Formula & Space group & Case & Theory & Remark & Result \\
\hline
Bi$_{3}$SnO$_{7}$ (bismuth tin oxide) & C222$_{1}$ & - & r2SCAN meta-GGA & - & enthalpy of formation -1.35 eV atom⁻¹ \\
CuGaSiSe$_{4}$ & I$\bar{4}$ & mobile holes (h⁺) & r²SCAN+SOC & - & Seebeck coefficient (1e+18 cm⁻³ doping, 600 K) 779 μV K⁻¹; Seebeck coefficient (1e+19 cm⁻³ doping, 600 K) 581 μV K⁻¹; Seebeck coefficient (1e+20 cm⁻³ doping, 600 K) 385 μV K⁻¹; Seebeck coefficient (1e+21 cm⁻³ doping, 600 K) 197 μV K⁻¹ \\
BaSe$_{2}$S & P$\bar{4}$2$_{1}$m & - & r²SCAN+rVV10 & - & mean force-constant self-term for Ba 60 N/m; mean force-constant self-term for Se 102 N/m; mean force-constant self-term for S 128 N/m \\
RbNbO$_{3}$ (rubidium niobate) & P$\bar{1}$ & conduction electrons & HSE06+SOC & The electrons are so heavy that they may hop rather than move in bands, which the calculation assumes & peak thermoelectric power factor per relaxation time at 300 K 4.3 ×10¹⁰ W/(m K² s); peak thermoelectric power factor per relaxation time at 600 K 7.0 ×10¹⁰ W/(m K² s); peak thermoelectric power factor per relaxation time at 900 K 8.5 ×10¹⁰ W/(m K² s) \\